Task: estimate the HSE06 result for hexagonal WO3 (space group P6/mmm, no. 191) (at 1.5 gigapascals).
Answer: computed band gap 1.72 eV
As measured, WO3 (hexagonal, P6/mmm) has an optical gap of 3.17 eV (nanostructure, hydrothermal nanosheet film grown with 20% ethanol, UV-Vis Tauc plot).

Q: What does HSEsol give for cubic double perovskite ScPb2TaO6?
A: The computed band gap is 3.98 eV.

Task: estimate the PBE result for B2NP (space group R3m).
Answer: computed band gap 0.32 eV

Q: What does PBEsol give for CrTiHfN3 (space group I4mm, no. 107) (under +2.25% shear between [110] and [001])?
A: The computed band gap is 0.00 eV.

Task: estimate the HSE06@PBE result for Al2Te3 (space group R3, no. 146).
Answer: computed band gap 1.31 eV
When Al2Te3 (phase not stated) is measured, the band gap is 2.4 eV.

Task: estimate the SCAN result for W3MoRu2 (space group Amm2).
Answer: computed band gap 0.00 eV

Q: What does PBE0 give for cubic perovskite SrSnO3 (at 2.5 gigapascals)?
A: The computed band gap is 4.11 eV.
As measured, SrSnO3 (Pnma) has an optical gap of 3.88 eV (298 K, direct allowed transition, undoped, UV-visible absorption).

Task: estimate the r2SCAN result for TiPt2NiSi4 (space group Pm, no. 6) (ε_biax = +2.4% in the (010) plane, all other strains zero).
Answer: computed band gap 0.00 eV

Task: estimate the PBE+D4 result for K3SbTe4 (space group I-43m, no. 217) (remark: doubtful: the gap is so narrow that the bands may be crossed or inverted).
Answer: computed band gap 0.06 eV

Q: What does PBEsol0 give for Sc2YAlN4 (space group P4/mmm, no. 123)?
A: The computed band gap is 1.78 eV.

Q: What does LDA give for V2TaNbSe8 (space group C2/m, no. 12)?
A: The computed band gap is 0.00 eV.

Task: estimate the rev-vdW-DF2 result for HfPtS4 (space group P2/m, no. 10) (under biaxial strain of -1.2% in the (100) plane).
Answer: computed band gap 0.62 eV

Q: What does HSE06@PBE give for Al2PAs (space group P3m1, no. 156) (uniaxially strained by -1% along [0001])?
A: The computed band gap is 2.36 eV.

Task: estimate the HSE06@PBE result for InI (space group Cmcm, no. 63).
Answer: computed band gap 1.73 eV

Q: What does HSE06@PBE give for AlIn5P6 (space group Cm) (on the lattice of AlGa5P6)?
A: The computed band gap is 2.01 eV.

Task: estimate the PBE+D3(BJ) result for Mo2ReS6 (space group Cm, no. 8) (under biaxial strain of -1.5% in the (001) plane).
Answer: computed band gap 0.00 eV